At the r²SCAN level, Cu5SrSb3 (space group Cmcm) shows an energy of formation of -0.22 eV/atom. According to r²SCAN, RhAcTe (space group P213) has an energy of formation of -1.01 eV/atom. According to r2SCAN+rVV10, Ge2As2Te5 (space group Cm) has an energy of formation of -0.01 eV/atom. According to r²SCAN, Nb2Sc2Li5C3 (space group P-3m1) has an energy of formation of -0.39 eV/atom. According to r²SCAN, OsNa2Cl6 (space group P21/c) has an energy of formation of -1.30 eV/atom. In experiments on OsNa2Cl6 (phase not stated), the formation enthalpy is -1237.6 kJ/mol. According to r²SCAN, PaTmBa2O6 (space group Fm-3m) has an energy of formation of -3.67 eV/atom. According to r²SCAN, TiZrLiAs (space group P4/nmm) has an energy of formation of -0.73 eV/atom. At the r2SCAN+rVV10 level, CrKSe2 (space group R-3m) shows an energy of formation of -1.13 eV/atom. At the r2SCAN+rVV10 level, ThFeTe (space group Pnma) (non-spin-polarized) shows an energy of formation of -0.46 eV/atom. According to r2SCAN+rVV10, LiHoC2N4 (space group Pbcn) has an energy of formation of -0.91 eV/atom. At the r2SCAN+U level, Co3Ba3O8 (space group P21) shows an energy of formation of -2.01 eV/atom. At the r²SCAN level, Au2CaSrP2 (space group P63/mmc) shows an energy of formation of -1.02 eV/atom. At the r2SCAN+rVV10 level, CuNbI6 (space group Amm2) shows an energy of formation of -0.41 eV/atom. At the r2SCAN+U level, CoAcO3 (space group Imma) shows an energy of formation of -2.55 eV/atom. According to r2SCAN+U, Zn3Fe9O16 (space group P-4m2) has an energy of formation of -1.69 eV/atom. At the r2SCAN+U+rVV10 level, MoTiI2Cl4 (space group C2) shows an energy of formation of -1.28 eV/atom. At the r2SCAN+U level, CoCsF4 (space group P-62m) shows an energy of formation of -2.52 eV/atom. At the r²SCAN level, Lu(OH)3 (space group P63/m) shows an energy of formation of -2.07 eV/atom. At the r2SCAN+rVV10 level, SrClF (space group R-3m) shows an energy of formation of -3.53 eV/atom. At the r²SCAN level, Rh4U3Ge4 (space group Immm) shows an energy of formation of -0.72 eV/atom. At the r²SCAN level, SnNi2Lu6 (space group Immm) shows an energy of formation of -0.43 eV/atom. At the r²SCAN level, InPd2Ti2 (space group P42/mnm) shows an energy of formation of -0.54 eV/atom. At the r2SCAN+rVV10 level, BeCN2 (space group Pc) shows an energy of formation of -0.63 eV/atom. According to r2SCAN+rVV10, Al2Ge2O9H4 (space group P1) has an energy of formation of -2.02 eV/atom.